At the PBEsol level, Zn3SSeTe [Imm2] (under uniaxial strain of +1.5% in the [010] direction) shows a direction-averaged hole mass m_h (harmonic mean) of 0.233 m_e, an energy relative to the unstrained structure of 1.128 meV/atom and a uniaxial stress (tension positive) of 1.132 GPa. At the r2SCAN+rVV10 level, Sn3MgO4 [P4mm] shows a direction-averaged hole mass m_h (harmonic mean) of 0.904 m_e. According to PBEsol, LaYSc2O6 [P4/mmm] has a direction-averaged hole mass m_h (harmonic mean) of 0.693 m_e. At the r2SCAN level, In2Al3CuSe8 [P-4] shows a direction-averaged hole mass m_h (harmonic mean) of 1.433 m_e and a median optical transition energy E_med of 5.511 eV. According to LDA, C14H8N2Se3 [Pca2_1] (at a pressure of 4 GPa) has a direction-averaged hole mass m_h (harmonic mean) of 3.766 m_e. At the PBEsol level, SrMgSn2O6 [R3] (on the lattice of MgCdSn2O6) (remark: doubtful) shows a direction-averaged hole mass m_h (harmonic mean) of 2.797 m_e. At the r2SCAN+rVV10 level, C2H2N6O4 [P2_1/c] (at a pressure of 6 GPa) (remark: doubtful) shows a direction-averaged hole mass m_h (harmonic mean) of 4.979 m_e. According to r2SCAN, Au2TlNaI4 [I222] has a direction-averaged hole mass m_h (harmonic mean) of 0.921 m_e. According to PBEsol, HfNa2F6 [Immm] (remark: doubtful) has a direction-averaged hole mass m_h (harmonic mean) of 3.971 m_e. According to PBEsol, ordered TlBr0.8I0.2 [C2/m] (+3% equibiaxial strain in (001), other strain components zero) (remark: doubtful) has a direction-averaged hole mass m_h (harmonic mean) of 0.404 m_e. At the PBEsol level, Ba2Sr2SiGeS8 [Pm] shows a direction-averaged hole mass m_h (harmonic mean) of 0.610 m_e. According to PBEsol, ilmenite SnZnO3 (under uniaxial strain of -0.5% in the [0001] direction) has a direction-averaged hole mass m_h (harmonic mean) of 2.587 m_e, an energy relative to the unstrained structure of 0.195 meV/atom and a uniaxial stress (tension positive) of -0.842 GPa. According to PBEsol, TaSrF7 [P2_1/m] has a direction-averaged hole mass m_h (harmonic mean) of 3.900 m_e. At the r2SCAN level, PtSnO4 [P2/m] shows a direction-averaged hole mass m_h (harmonic mean) of 1.639 m_e, a modulus of rigidity (Hill average) of 93.71 GPa, a Hill Young's modulus E_H of 244.8 GPa, a Poisson's ratio (Voigt–Reuss–Hill average) of 0.306 and a longitudinal sound speed in the polycrystalline material of 6.088 km s⁻¹. According to rev-vdW-DF2, ordered GeSe0.75Te0.25 [Pm] has a direction-averaged hole mass m_h (harmonic mean) of 0.345 m_e. According to r2SCAN, cubic perovskite TaAgO3 has a direction-averaged hole mass m_h (harmonic mean) of 1.610 m_e, a modulus of rigidity (Hill average) of 101.4 GPa, a Hill Young's modulus E_H of 264.9 GPa, a single-crystal elastic constant C11 of 464.6 GPa and a single-crystal elastic constant C12 of 109.0 GPa. According to HSE06+D3, CO2 [P4_2/mnm] (at a pressure of 2 GPa) (remark: doubtful: two programs disagree under rVV10) has a direction-averaged hole mass m_h (harmonic mean) of 2.524 m_e. At the TASK level, C28H30O2S2 [P-1] (at a pressure of 3 GPa) shows a direction-averaged hole mass m_h (harmonic mean) of 1.638 m_e. At the r2SCAN level, AlLiS2 [R-3m] (remark: doubtful) shows a direction-averaged hole mass m_h (harmonic mean) of 0.801 m_e. At the r2SCAN+rVV10 level, C5H8Te3 [C2/c] (at a pressure of 4 GPa) shows a direction-averaged hole mass m_h (harmonic mean) of 0.529 m_e. At the GLLB-SC level, alpha-Si3N4 [P31c] shows a direction-averaged hole mass m_h (harmonic mean) of 1.507 m_e. At the LDA level, IAtCl2 [P-1] shows a direction-averaged hole mass m_h (harmonic mean) of 1.123 m_e. According to vdW-DF3-opt1, AuLi3I4 [Amm2] has a direction-averaged hole mass m_h (harmonic mean) of 0.666 m_e. At the HLE16 level, NbScO4 [Cmmm] (under uniaxial strain of +1.6% in the [100] direction) shows a direction-averaged hole mass m_h (harmonic mean) of 2.869 m_e. At the PBEsol level, Zn2HgBe2Te5 [I-4m2] shows a direction-averaged hole mass m_h (harmonic mean) of 0.226 m_e, a modulus of rigidity (Hill average) of 25.32 GPa, a Hill Young's modulus E_H of 65.41 GPa, a single-crystal elastic constant C11 of 90.27 GPa and a single-crystal elastic constant C12 of 23.91 GPa. According to r2SCAN, HgZn4SeTe4 [P1] (ε_biax = +2.4% in the (001) plane) has a direction-averaged hole mass m_h (harmonic mean) of 0.186 m_e, an energy relative to the unstrained structure of 7.648 meV/atom and a mean in-plane stress σ_∥ (positive = tensile) of 1.792 GPa. At the AM05 level, KAgC2N2 [R-3m] (-3% uniaxial strain along [1-100]) (remark: doubtful) shows a direction-averaged hole mass m_h (harmonic mean) of 2.683 m_e. According to LDA, AlIn6As2P5 [Cm] has a direction-averaged hole mass m_h (harmonic mean) of 0.094 m_e. According to PBEsol, Zn3Hg2MgTe6 [Pmm2] (at a pressure of 3 GPa) has a direction-averaged hole mass m_h (harmonic mean) of 0.161 m_e. According to TASK, Cl [Cmce] (remark: doubtful) has a direction-averaged hole mass m_h (harmonic mean) of 7.502 m_e. According to PBEsol, H2CdF4 [C2/m] (at a pressure of 5 GPa) (remark: doubtful) has a direction-averaged hole mass m_h (harmonic mean) of 2.745 m_e. At the r2SCAN level, SnGe5SeTe5 [Cm] (under uniaxial strain of -3% in the [001] direction) (remark: doubtful: the gap is so narrow that the bands may be inverted) shows a direction-averaged hole mass m_h (harmonic mean) of 0.185 m_e.